| Compound | Symmetry | System | Functional | Result |
|---|---|---|---|---|
| Cu1 La8 Sn2 | P-1 | (0 1 0) surface plane, 12.9 Å film | DFT (PBEsol) | mean nearest-neighbor separation 3.054 Å; slab thickness between the outermost nuclei 11.40 Å; smallest interatomic separation 2.793 Å |
| B2 C1 Lu1 | Pbam | (1 0 0) surface plane, 13.3 Å film | SG4 | WF 3.26 eV |
| Ba2 H2 S1 | P-3m1 | - | PET-MAD-S 1.6 (machine-learned potential) | incompressibility 36 GPa |
| In4 Mn3 Ru1 Sn4 | P4 | - | DFT (PBEsol) | ρ 8.567 g/cm³; mean nearest-neighbor separation 2.717 Å; cell parameter a 6.541 Å; c-axis lattice parameter 5.435 Å; avg. distance from Ru to its 10 NNs 2.762 Å; avg. distance from Mn to its 10 NNs 2.766 Å |